DFT results

[ωB97M-V with measured sublimation enthalpies and rev-vdW-DF2's formation energy of the solid] reaction Ni(Me-amd)2(g) + 2 Al(CH3)3(g) → NiAl(s) + Al(Me-amd)(CH3)2(g) + CH3NC(CH3)NCH2(g) + 1/2 H2(g) + 4 CH3(g), Me-amd: N,N'-dimethylacetamidinate (remark: this method missed its lab check): enthalpy of reaction at 298 K = 4.26 eV
[r2SCAN] cubic Sc2O3 (space group Ia-3), Al on Sc's site next to a vacancy of O, in its lowest form at each charge (remark: the supercell may bias an open shell's anisotropy; not checked against measurements): minimum dE_f/dε over defect orientations for biaxial tensile strain in the (001) plane, q = +1, E_F at the VBM = 62 meV/%, max. slope of formation energy vs. (001) biaxial tensile strain across orientational variants of the defect, q = +1, E_F = VBM = 111 meV/%, dE_f/dε for uniaxial stress ∥ [110] (ε > 0 in tension, q = +1, E_F = E_VBM, min. over orientations) = 13 meV/%, max. dE_f/dε over orientations (uniaxial stress ∥ [110], tensile ε > 0, q = +1, E_F = E_VBM) = 61 meV/%
[r2SCAN] tantalum nitride TaN (space group Fm-3m), unsupported 2.92-nm-thick nanosheet with (111) faces, made, conduction along [10-1] at 300 K, decomposed by atomic-sphere projection, 23 layers of atoms, each face ending in tantalum: fraction of the ballistic conductance carried by surface states (more than 75% of their weight within 5 Å of the surface) = 0.0 %
[r2SCAN+rVV10] hydroxylated α-Al2O3 (0001) with a bridging OH density of 15.3 nm⁻², reaction O-H* + Ti(OEt)4 → O-Ti(OEt)3* + EtOH (first ligand exchange), periodic cell with a 1.37 nm² cross section (remark: not checked against measurements): energy of adsorption of the unreacted species (exothermic taken as negative) = -1.65 eV, reaction energy with reactants and products at infinite separation = -0.93 eV, energy of the separated products relative to the separated reactants for the best site identified = -1.25 eV, energy change on going from infinitely separated reactants to surface-bound products, before any desorb = -1.86 eV, desorption energy of the gaseous byproduct = 0.94 eV
[PBEsol ΔSCF on r2SCAN+rVV10 geometries] hydroxylated monoclinic ZrO2(-111), with 4.5 bridging OH per nm², surface Zr atom (bonded to 6 O, and to N of the adsorbate; 1.4 Å below the adsorbate-free surface's top heavy atom) beside intact adsorbed Hf(NMe2)4, coverage 0.75 per nm² (remark: its lab check passed, but had no case like this; its calibration, in a metal, may not carry over; a bond of the surface opens; less sure for a transition metal in a compound): Zr 3d5/2 core ionization energy (relative to the vacuum level of the surface with no adsorbate, calibrated using one experimental peak) = 185.70 eV
[rev-vdW-DF2] SiH2I2 on Ni/Si-terminated NiSi(111) with 1.3 iPr-amd nm⁻² preadsorbed, 1.54 nm² cell, iPr-amd: N,N'-diisopropylacetamidinate (remark: an adsorbed state may be short-lived): sum of net atomic Bader charges over the adsorbate = -0.05 e, work function shift upon adsorption = 0.37 eV, highest harmonic wavenumber of the adsorbate = 2190 cm⁻¹
[harmonic transition-state theory on optB88-vdW//rev-vdW-DF2] CH3CHCH* dissociation to CH3CCH* + H* at the (100) surface of iridium (remark: the same calculation in rev-vdW-DF2 missed its lab check on barriers): log10 of the forward rate constant in s⁻¹ at 200 °C = 12.6, log10 of the forward rate constant in s⁻¹ at 300 °C = 12.7, log10 of the forward rate constant in s⁻¹ at 400 °C = 12.7, log10 of the backward rate constant in site⁻¹ s⁻¹ at 300 °C and unit coverages = 3.6
[HSE06] diamond (C), pair made of a substitutional O impurity and a substitutional O impurity, charge -1, spin 1/2, about Cs symmetry, nucleus: O with 2 C at 1.37 Å, part of the defect, 2.61 Å from the atom with the most spin: principal component of A(¹⁷O) with the smallest absolute value = -2.45 MHz, intermediate-magnitude principal value of the ¹⁷O hyperfine tensor = 10.9 MHz, oxygen-17 hyperfine interaction tensor eigenvalue farthest from zero = 11.9 MHz, core-polarization contribution to the ¹⁷O isotropic hyperfine coupling constant = 4.10 MHz
[B3LYP-D4/C-PCM] aqueous cleavage of the Si-C bond of SiF3-CH=CH2 (a cluster model of a low-k film, as made or after a plasma) by water, 3 additional explicit water molecules, pure water, associative mechanism (remark: this method missed its lab check): Gibbs free energy increase at 25 °C between the two points that define the ωB97M-V barrier = 114.1 kJ/mol
[ωB97X-D3(BJ)] gaseous Sc(iPr)Cl2⁻, doublet, rearranged, anion of: dichloro(isopropyl)scandium: Hirshfeld charge on Sc = 0.23 e, q_Hirshfeld per Cl atom = -0.41 e, Hirshfeld spin on Sc = 0.92, Hirshfeld N_α − N_β for each Cl atom = 0.02
[DD-r2SCAN] zincblende AlAs, substitutional Ti on the Al site, M_tot = 0 μ_B at q = +1, M_tot = 1 μ_B at q = 0 (remark: such values missed their lab check): E_rel (q = +1, from the q = 0 geometry) = 0.18 eV, Huang-Rhys parameter for charge state +1, from the relaxed geometry of charge state 0 = 6.3, effective phonon energy ħΩ in charge state +1, along the +1/0 configuration coordinate = 26 meV, E_rel (q = 0, from the q = +1 geometry) = 0.18 eV, Huang-Rhys parameter for charge state 0, from the relaxed geometry of charge state +1 = 6.4, effective phonon energy ħΩ in charge state 0, along the +1/0 configuration coordinate = 26 meV
[optB88-vdW//rev-vdW-DF2] reaction Cu(cyclo[CCHCHCHCH])* → Cu* + cyclo[CCHCHCHCH]* on Al/Cu-terminated θ-CuAl2(101) (remark: the same calculation in rev-vdW-DF2 missed its lab check): activation energy (E_a) relative to the adsorbed reactant state = 0.55 eV